| Formula | Symmetry | Theory | Result |
|---|---|---|---|
| BiAl2BO6 | C2/c | DFT (r2SCAN) | hole mass (at 8° from the normal to the ab plane) 1.6 m_e; hole mass (along b) 1.9 m_e; hole mass (at 8° from a) 8.1 m_e |
| RbLa(CO3)2 | C2/c | DFT (r2SCAN) | hole mass (at 9° from the normal to the ab plane) 3.5 m_e; hole mass (along b) 9.5 m_e; hole mass (at 9° from a) 14 m_e |
| PbFCl-type TbOCl | - | DFT (r2SCAN) | hole mass (in the ab plane) 1.3 m_e; hole mass (along c) 3.5 m_e |
| NaBa2Cu3S5 | C2/m | DFT (r2SCAN) | hole mass (along b) 1.1 m_e; hole mass (along a) 1.1 m_e |